Computed values

crystal & system & method & remark & initial-state Cu 2p core-level binding-energy shift relative to the perfect crystal, averaged over 2 atoms 3.7 Å from the defect center [eV] & Cu 2p initial-state CLS (binding-energy scale, perfect-crystal reference) of one atom at a distance of 3.9 Å from the defect centre [eV] & initial-state Cu 2p core-level binding-energy shift relative to the perfect crystal, averaged over 2 atoms 4.0 Å from the defect center [eV] & Cu 2p initial-state CLS (binding-energy scale, perfect-crystal reference) of one atom at a distance of 4.3 Å from the defect centre [eV] & Cu 2p initial-state CLS (binding-energy scale, perfect-crystal reference) of one atom at a distance of 4.6 Å from the defect centre [eV] \\
\hline
cuprite dicopper oxide & Cl$_\text{O}$-Zn$_\text{Cu}$ complex, charge 0 & DFT-r2SCAN & such values missed their lab check, which had only other elements & 0.07 & -0.20 & -0.53 & 0.12 & 0.15 \\